DFT results

DFT (r2SCAN) run on Ta3N5, (001) film, about 10 Å thick finished: VBM depth below vacuum = 4.84 eV
DFT (PBE) run on Sn2Si3C4Ge (Cm, No. 8), neutral antisite carbon on the silicon sublattice (next to 4 C), supercell size: 30 atoms finished: density of electronic states g(E) within roughly 0.4 eV on either side of the Fermi level = 0.107 states/eV per atom
DFT (r2SCAN) run on ZrHf2S2Se4, niobium incorporated on the hafnium sublattice (next to 1 S and 5 Se) in a sheet, site fraction 1/6 finished: calculated largest Eg near the Fermi energy = 0.420 eV, calculated energy gap between occupied and unoccupied states = 0.000 eV
DFT (r2SCAN) run on CdZn2Hg3S3Se3 (P31m, No. 157) finished: a-axis lattice constant = 7.187 Å, cell parameter along the c axis = 6.782 Å
PBE+D3 run on epsilon-SnCu3 (Pmmn, No. 59), (1 0 0) slab, 8.4 Å thick film finished: density of electronic states g(E) within roughly 0.2 eV on either side of the Fermi level = 0.315 states/eV per atom
DFT (LDA) run on AlGaInAs3 (P3m1, No. 156), (11-20) slab, 8.2 Å thick film (remark: doubtful: it includes the strain energy of another functional's geometry) finished: E_surf = 0.75 J/m²
DFT (PBEsol) run on hcp aluminum (P6_3/mmc, No. 194), (10-10) slab, 7.4 Å thick film (remark: doubtful: it includes the strain energy of another functional's geometry) finished: E_surf = 0.97 J/m² [measured: Al (Fm-3m): mean surface energy 1.14 J/m² (in ultra high vacuum or helium)]
DFT (PBEsol) run on WTaO4 (I4_1md, No. 109) finished: average volume per atom = 11.4 Å3/atom
DFT (PBEsol) run on AlIn2NP2 (P3m1, No. 156) finished: lowest Γ-point phonon frequency excluding acoustic modes (imaginary reported as negative) = 59.04 cm-1
DFT (r2SCAN) run on In2NP (R3m, No. 160), sulfur incorporated on the nitrogen sublattice, site fraction 1/7 (remark: doubtful) finished: substitution energy E_sub = -2.15 eV
PW91 run on CuFe (P4/mmm, No. 123) finished: average volume per atom = 12.0 Å3/atom
DFT (PBE) run on LiAg3Cl4 (C2/m), (100) surface, 12.8 Å film finished: VBM depth below vacuum = 6.09 eV